Computed values

Formula; Case; Functional; Remark; Result
low-density a-InGaZnO₄ (ρ = 4.75 g/cm³); "O atom (bonded to 1 In, 1 Ga and 1 Zn; 3.05 Å from the defect) at interstitial H (charge -1; as H on metal; nearest metals Ga at 1.5 Å, Ga at 3.2 Å and In at 4.0 Å)"; HSE06 on r2SCAN geometries; "such values missed their lab check; a learned potential made the glass; usually not the lowest form at this charge"; quadrupole coupling C_Q of ¹⁷O 6.00 MHz
amorphous Ga-Zn-O with Ga:Zn = 1:5; "O atom (bonded to 4 Zn; 3.91 Å from the defect) at interstitial H (charge +1; as a hydroxyl; nearest metals Zn at 2.4 Å, Zn at 2.5 Å, Zn at 2.5 Å, Zn at 2.6 Å and Zn at 2.6 Å)"; HSE06 on r2SCAN geometries; "such values missed their lab check; a learned potential made the glass"; quadrupole coupling C_Q of ¹⁷O -2.65 MHz
amorphous In2O3; "O atom (bonded to 3 In; 3.96 Å from the defect) at interstitial H (charge -1; as H on metal; nearest metals In at 2.0 Å, In at 2.0 Å, In at 2.6 Å, In at 2.8 Å and In at 3.4 Å)"; LAK on r2SCAN geometries; "such values missed their lab check; a learned potential made the glass; usually not the lowest form at this charge"; quadrupole coupling C_Q of ¹⁷O 3.15 MHz
amorphous InGaZnO_x (In/Ga/Zn molar ratio 3/1/1); O atom (bonded to 2 In and 1 Ga at 1.84 to 2.17 Å), pristine structure from quench run 4; r²SCAN; "such values missed their lab check; a learned potential made the glass; the sign means little, as η is near 1"; "quadrupole coupling C_Q of ¹⁷O -2.64 MHz; field-gradient asymmetry η 0.97"
amorphous InGaZnO_x (In/Ga/Zn molar ratio 2/1/1); "O atom (neighbours Ga at 1.85 Å (which has 5 O), Zn at 2.10 Å (4 O), Zn at 2.10 Å (4 O), In at 2.17 Å (6 O); 2.37 Å from the defect) at interstitial H (charge -1; as H on metal; nearest metals In at 1.8 Å, Zn at 1.9 Å, Zn at 1.9 Å, Zn at 2.3 Å and Ga at 3.2 Å)"; HSE06 on r2SCAN geometries; "such values missed their lab check; a learned potential made the glass; usually not the lowest form at this charge"; "quadrupole coupling C_Q of ¹⁷O 3.51 MHz; field-gradient asymmetry η 0.70"
amorphous InGaZnO_x (In/Ga/Zn molar ratio 5/1/6); "O atom (bonded to 1 In and 3 Zn; 3.38 Å from the defect) at interstitial H (charge +1; as a hydroxyl; nearest metals Zn at 2.5 Å, Zn at 2.6 Å, In at 2.7 Å, In at 3.0 Å and Zn at 3.3 Å)"; HSE06 on r2SCAN geometries; "such values missed their lab check; a learned potential made the glass"; quadrupole coupling C_Q of ¹⁷O 3.07 MHz
amorphous InGaZnO_x (In/Ga/Zn molar ratio 2/1/2); O atom (bonded to 2 In, 1 Ga and 1 Zn at 1.86 to 2.49 Å), pristine structure from quench run 3; r2SCAN with semicore states; "such values missed their lab check; a learned potential made the glass"; quadrupole coupling C_Q of ¹⁷O 3.04 MHz
amorphous In-Zn-O with In:Zn = 1:1; "O atom (bonded to 3 In; to 3 In and 1 Zn without the defect; 2.60 Å from the defect) at an O vacancy (charge +2; the missing O was bonded to 4 In; nearest metals In at 2.1 Å, In at 2.3 Å, In at 2.6 Å, In at 2.7 Å and Zn at 3.0 Å)"; HSE06 on r2SCAN geometries; "such values missed their lab check; a learned potential made the glass; includes a lasting rearrangement of the glass"; quadrupole coupling C_Q of ¹⁷O 3.38 MHz
amorphous In-Zn-O with In:Zn = 5:1; "O atom (bonded to 1 In and 2 Zn; 3.45 Å from the defect) at an O vacancy holding one H (charge +1; as H on metal; the missing O was bonded to 1 In and 2 Zn; nearest metals In at 1.8 Å, Zn at 2.1 Å, Zn at 2.7 Å, In at 3.6 Å and In at 3.6 Å)"; r²SCAN; "such values missed their lab check; a learned potential made the glass"; "quadrupole coupling C_Q of ¹⁷O 5.48 MHz; field-gradient asymmetry η 0.11"
amorphous InGaZnO_x (In/Ga/Zn molar ratio 2/2/1); O atom (bonded to 1 In, 1 Ga and 2 Zn at 1.87 to 2.25 Å), pristine structure from quench run 6; r²SCAN; "such values missed their lab check; a learned potential made the glass"; "quadrupole coupling C_Q of ¹⁷O -2.68 MHz; field-gradient asymmetry η 0.74"
amorphous InGaZnO_x (In/Ga/Zn molar ratio 5/1/3); "O atom (bonded to 2 In and 2 Ga; 3.30 Å from the defect) at interstitial H (charge -1; as a hydroxyl; nearest metals In at 2.4 Å, In at 2.6 Å, In at 2.6 Å, Ga at 2.7 Å and In at 3.0 Å)"; LAK on r2SCAN geometries; "such values missed their lab check; a learned potential made the glass; the structure isn't a minimum in HSE06; it may ionize in a larger cell; metals trap two of the electrons, and in HSE06 such forms are almost never as stable as charge +1"; quadrupole coupling C_Q of ¹⁷O -2.14 MHz
amorphous In-Ga oxide (In:Ga = 3:1); "O atom (bonded to 2 In and 1 Ga; to 3 In without the defect; 2.27 Å from the defect) at an O vacancy (charge +2; the missing O was bonded to 1 In and 2 Ga; nearest metals Ga at 2.0 Å, Ga at 2.1 Å, In at 2.2 Å, Ga at 3.2 Å and In at 3.2 Å)"; HSE06 on r2SCAN geometries; "such values missed their lab check; a learned potential made the glass"; quadrupole coupling C_Q of ¹⁷O 6.03 MHz
amorphous In-Ga-Zn oxide (In:Ga:Zn = 1:1:2); O atom (bonded to 1 In, 1 Ga and 1 Zn at 1.85 to 2.13 Å), defect-free, quenched sample 3; LAK on r2SCAN geometries; "such values missed their lab check; a learned potential made the glass"; quadrupole coupling C_Q of ¹⁷O 4.20 MHz
amorphous In-Zn oxide (In:Zn = 1:3); "O atom (bonded to 1 In and 3 Zn; 2.75 Å from the defect) at an O vacancy holding one H (charge +1; as H on metal; the missing O was bonded to 1 In and 3 Zn; nearest metals In at 1.9 Å, Zn at 2.0 Å, Zn at 2.0 Å, Zn at 2.3 Å and Zn at 3.4 Å)"; HSE06 on r2SCAN geometries; "such values missed their lab check; a learned potential made the glass; includes a lasting rearrangement of the glass"; quadrupole coupling C_Q of ¹⁷O 4.32 MHz
amorphous InGaZnO_x (In/Ga/Zn molar ratio 4/2/3); "O atom (bonded to 3 In; to 4 In without the defect; 2.87 Å from the defect) at an O vacancy (charge +2; the missing O was bonded to 2 In and 2 Zn; nearest metals In at 2.2 Å, Zn at 2.3 Å, Zn at 2.4 Å, In at 2.5 Å and In at 3.4 Å)"; LAK on r2SCAN geometries; "such values missed their lab check; a learned potential made the glass"; quadrupole coupling C_Q of ¹⁷O 3.74 MHz
amorphous In-Ga-O with In:Ga = 1:1; "O atom (bonded to 3 In and 1 Ga; 3.67 Å from the defect) at interstitial H (charge -1; as H on metal; nearest metals In at 1.9 Å, In at 2.3 Å, In at 2.7 Å, In at 3.2 Å and Ga at 3.4 Å)"; LAK on r2SCAN geometries; "such values missed their lab check; a learned potential made the glass; usually not the lowest form at this charge"; quadrupole coupling C_Q of ¹⁷O 2.81 MHz
amorphous InGaZnO_x (In/Ga/Zn molar ratio 1/4/1); O atom (bonded to 3 Ga at 1.88 to 1.96 Å), pristine structure from quench run 2; r2SCAN with semicore states; "such values missed their lab check; a learned potential made the glass"; quadrupole coupling C_Q of ¹⁷O 6.10 MHz
amorphous In-Ga-Zn oxide (In:Ga:Zn = 3:2:1); "O atom (bonded to 1 In and 2 Ga; 3.28 Å from the defect) at interstitial H (charge +1; as a hydroxyl; nearest metals Zn at 2.4 Å, Ga at 2.5 Å, In at 2.6 Å, In at 2.9 Å and Ga at 3.0 Å)"; LAK on r2SCAN geometries; "such values missed their lab check; a learned potential made the glass"; quadrupole coupling C_Q of ¹⁷O 5.12 MHz
amorphous InGaZnO_x (In/Ga/Zn molar ratio 10/1/1); "O atom (bonded to 4 In; 3.38 Å from the defect) at interstitial H (charge +1; as a hydroxyl; nearest metals In at 2.5 Å, In at 2.6 Å, In at 2.7 Å, In at 2.9 Å and In at 3.1 Å)"; HSE06 on r2SCAN geometries; "such values missed their lab check; a learned potential made the glass; includes a lasting rearrangement of the glass"; quadrupole coupling C_Q of ¹⁷O 1.03 MHz
amorphous Ga-Zn-O with Ga:Zn = 1:1; "O atom (bonded to 1 Ga and 2 Zn; 2.77 Å from the defect) at an O vacancy (charge +2; the missing O was bonded to 2 Ga and 2 Zn; nearest metals Ga at 1.8 Å, Ga at 2.4 Å, Zn at 2.5 Å, Zn at 2.8 Å and Zn at 2.8 Å)"; LAK on r2SCAN geometries; "such values missed their lab check; a learned potential made the glass; includes a lasting rearrangement of the glass"; quadrupole coupling C_Q of ¹⁷O 4.87 MHz
amorphous InGaZnO_x (In/Ga/Zn molar ratio 4/1/1); "O atom (bonded to 2 In and 2 Zn; to 2 In and 1 Zn without the defect; 3.87 Å from the defect) at interstitial H (charge -1; as a hydroxyl; nearest metals Ga at 2.5 Å, Zn at 2.7 Å, In at 2.7 Å, Zn at 3.1 Å and In at 3.2 Å)"; r²SCAN; "such values missed their lab check; a learned potential made the glass; it may ionize in a larger cell; metals trap two of the electrons, and in HSE06 such forms are almost never as stable as charge +1"; "quadrupole coupling C_Q of ¹⁷O 2.66 MHz; field-gradient asymmetry η 0.50"
amorphous In-Ga-Zn oxide (In:Ga:Zn = 2:3:1); "O atom (bonded to 1 In and 2 Ga; 1.64 Å from the defect) at interstitial H (charge -1; as a hydroxyl; nearest metals Ga at 2.5 Å, In at 2.5 Å, Ga at 2.6 Å, Ga at 3.0 Å and Ga at 3.0 Å)"; LAK on r2SCAN geometries; "such values missed their lab check; a learned potential made the glass; it may ionize in a larger cell; metals trap two of the electrons, and in HSE06 such forms are almost never as stable as charge +1"; quadrupole coupling C_Q of ¹⁷O 3.53 MHz
amorphous InGaZnO_x (In/Ga/Zn molar ratio 1/3/2); "O atom (bonded to 2 In and 1 Ga; 3.03 Å from the defect) at interstitial H (charge +1; as a hydroxyl; nearest metals Ga at 2.4 Å, Ga at 2.5 Å, Ga at 2.5 Å, Ga at 2.7 Å and In at 3.2 Å)"; r²SCAN; "such values missed their lab check; a learned potential made the glass"; "quadrupole coupling C_Q of ¹⁷O 5.69 MHz; field-gradient asymmetry η 0.83"
Ga₂O₃ with an amorphous structure; O atom (bonded to 3 Ga at 1.85 to 2.13 Å), pristine structure from quench run 3; r2SCAN with semicore states; "such values missed their lab check; a learned potential made the glass; the sign means little, as η is near 1"; quadrupole coupling C_Q of ¹⁷O -3.34 MHz